AgAuCdO4 [P-1] / WC (remark: doubtful: it includes the strain energy of another functional's geometry) / energy of mixing ΔE_mix (reference states: Ag2CdO4 and Au2CdO4, both in space group I41/a): -4.280 meV per atom
Ag3AuCd2O8 [P-1] / DFT-HSE06 / energy of mixing ΔE_mix (reference states: Ag2CdO4 and Au2CdO4, both in space group I41/a): -2.698 meV per atom